| Formula | Space group | System | Functional | Result | expt. |
|---|---|---|---|---|---|
| In$_{3}$PAs$_{2}$ | Imm2, #44 | (100) slab, 8.5 Å slab | DFT (r2SCAN) | IP 5.25 eV | - |
| MnFePt2Ni4 | Pmm2 | Pd substituting for Pt (next to 4 Mn, 6 Ni and 2 Pt), 1 in 8 | DFT (r2SCAN) | average DOS within approximately ±0.4 eV of the Fermi level 0.500 states/eV per atom; spin polarisation near the Fermi level -37.00 %; net spin magnetisation per cell 42.79 μ_B; maximum spin magnetic moment on a single atom 3.927 μ_B | - |
| La$_{2}$Y$_{2}$Lu$_{2}$O$_{9}$ | P-3m1, #164 | Zr$_{Y}$ center, 1 out of 6 | r2SCAN+D3(BJ)-ATM | substitutional energy 1.81 eV | - |
| Cu$_{2}$ZrF$_{8}$ | I422, #97 | - | DFT-PBEsol | ΔE$_{f}$ -2.47 eV atom⁻¹ | - |
| Sc2MnRh3 | Cmmm | - | DFT-PBEsol | longitudinal acoustic velocity (polycrystalline average) 5.561 km s⁻¹; S-wave velocity of the polycrystalline material 2.861 km s⁻¹; θ$_{D}$ from elastic constants 385.2 K | - |
| La2PtPdP2 | P-6m2 | Se substituting for P (next to 3 Pd), 1 in 8 | DFT (r2SCAN) | substitutional energy -0.11 eV | - |
| Ti2Ir9Ni | P4/mmm | neutral Ir-on-Ti antisite, 48-atom cell | HISS | average DOS within approximately ±0.4 eV of the Fermi level 0.541 states/eV per atom | - |
| Co$_{2}$Ge (dicobalt germanide) | Pnma, #62 | (100) slab, 9.9 Å slab | DFT (r2SCAN) | calculated energy gap 0.00 eV | bulk Co2Ge (hexagonal, P63/mmc): band gap = 0 eV (metallic, no gap) |
| La$_{6}$IrCo | R-3, #148 | Ni$_{Co}$ center, 1 out of 4 | DFT (r2SCAN) | average DOS within approximately ±0.4 eV of the Fermi level 1.115 states/eV per atom | - |
| TiRhCuAl | F-43m, #216 | Ga$_{Al}$ center, 1 out of 8 | hybrid DFT (HSE06) | average DOS within approximately ±0.4 eV of the Fermi level 0.558 states/eV per atom | - |
| PtNiAl$_{2}$ | I-4m2, #119 | V$_{Ni}^{0}$ center, 36 atoms/cell | DFT (r2SCAN) | average DOS within approximately ±0.4 eV of the Fermi level 0.255 states/eV per atom | - |
| Fe$_{4}$Rh$_{5}$Cu | P4/mmm, #123 | - | DFT-PBEsol | atomic volume 13.0 A^3/atom | - |